r2SCAN gives Bi2Os (Pnnm) a formation energy of 0.4 eV per atom. r2SCAN gives Mn3Pb (Cmcm) (remark: doubtful) a lowest optical phonon at the zone centre (negative if imaginary) of 68.99 cm⁻¹. HSE06+BSE predicts that zincblende magnesium sulphide has a refractive index at 589 nm with excitons of 2.208. In the lab, MgS (B1, Fm-3m) shows a refractive index of 2.271 (at 589 nm). HSE06 predicts that CaCu4In (F-43m) has a volume of 16 Å³ per atom. LDA predicts that Cd2O6SbY (R3) has a volume of 13 Å³ per atom. r2SCAN predicts that Ca6PdSb2Au3 (Immm) has a density of states within about 0.4 eV of the Fermi level of 0.285 states/eV per atom, a highest zone-centre vibration of the computed cell of 213.2 cm⁻¹ and an energy of mixing from Ca2PdAu and Ca2SbAu in the Fm-3m structure of 7.897 meV/atom. Stillinger-Weber (force field) predicts that HgSSeZn (Cc) (-1.2% uniaxial strain along [010]) has an energy relative to the unstrained cell of 0.858 meV/atom and a uniaxial stress, positive in tension of -0.971 GPa. HSE06 gives Cu2MgSn2 (C2/m) a lowest optical phonon at the zone centre (negative if imaginary) of 73.49 cm⁻¹. PBEsol gives SrPt2Hg3 (P6/mmm) (+1.12% shear strain between [0001] and [11-20]) a lowest optical phonon at the zone centre (negative if imaginary) of 20.26 cm⁻¹. MN12-L gives Ag2LaPd (R3m) (on the lattice of LaPdCu2) a density of states within about 0.2 eV of the Fermi level of 0.428 states/eV per atom and a mean Fermi velocity of 5.394 10⁵ m/s. HSE06 gives Mg2PbSb4Si (I-4) a calculated band gap of 0.7 eV. r2SCAN predicts that Al2INaS3 (Cm) has a density of 2.679 g/cm³, a mean distance to the nearest neighbour of 2.361 Å, a lattice constant a of 12.49 Å, a lattice constant b of 3.753 Å, a lattice constant c of 7.977 Å and a β of the conventional cell of 96.09 °. r2SCAN+rVV10 gives B2O6SnTi (R-3) (+1.6% biaxial strain in the (11-20) plane) a volume of 11 Å³ per atom. HSE06 predicts that Zr3Ti6CN2 (C2/m) (+2.4% biaxial strain in the (001) plane) has a lowest optical phonon at the zone centre (negative if imaginary) of 116.3 cm⁻¹. optB88-vdW predicts that BaO3 (Aea2) (at 10 GPa) has a lowest optical phonon at the zone centre (negative if imaginary) of -67.82 cm⁻¹. LDA gives BaGe3Pd (I4mm) (at 0.5 GPa) a volume of 21 Å³ per atom. LDA gives VPt3 (Pm-3m) (+3% uniaxial strain along [001]) a density of states within about 0.2 eV of the Fermi level of 1.089 states/eV per atom, a mean Fermi velocity of 2.469 10⁵ m/s, a spin polarisation near the Fermi level of 73.46 %, a largest spin moment on one atom of 1.279 μB, an energy relative to the unstrained cell of 10.35 meV/atom and a uniaxial stress, positive in tension of 7.917 GPa. In experiments on unstrained VPt3 (phase not stated), the ordered moment is 1 μB (for V, 1.7 K, atomically ordered). r2SCAN predicts that Al2NP (Pmc2_1) has a volume of 15 Å³ per atom. r2SCAN+rVV10 gives Pb4S4SeZn (R3m) a volume of 31 Å³ per atom. MACE-MPA-0 (machine-learned potential) predicts that Cu2NiW (P4mm) has a formation energy of 0.1 eV per atom. r2SCAN gives Co2Cu2Ti (I4/mmm) a lowest optical phonon at the zone centre (negative if imaginary) of 154.7 cm⁻¹. rVV10 predicts that AlLiMgZn3 (R3m) has a calculated band gap of 0.0 eV. r2SCAN gives silver aluminum disulfide (P3m1) (+1% biaxial strain in the (10-10) plane) a lowest optical phonon at the zone centre (negative if imaginary) of 27.24 cm⁻¹. r2SCAN+D3(BJ) predicts that S3Sb6Se2Te4 (Cm) has a mean electron effective mass of 0.16 electron masses.